Calculated properties

crystal & space group & theory & remark & energy of formation [eV/atom] \\
\hline
ScZrF6 & Fm-3m, #225 & SCAN & doubtful: it includes the strain energy of another functional's geometry & -3.9 \\
CdSbP & C2 & DFT-r2SCAN & - & -0.1 \\
SrZn2O3 & Immm, #71 & PBEsol+D3 & - & -2.1 \\
Sc2Pd2CuAu & Amm2, #38 & r2SCAN+SOC & - & -0.7 \\